Simulation summary

Mn diffusion along the Σ7 (21-30)[0001] symmetric tilt grain boundary in hcp Ru was studied in r2SCAN meta-GGA (remark: this method missed its lab check), where its relative stability of substitutional Mn (energy above the lowest-energy Mn state there) equals 0.00 eV, its energy of the Mn–vacancy pair on the Ru lattice sites above the Mn ground-state configuration there equals 1.30 eV and its Mn interstitial(cy) energy relative to the Mn ground-state configuration there equals 1.36 eV.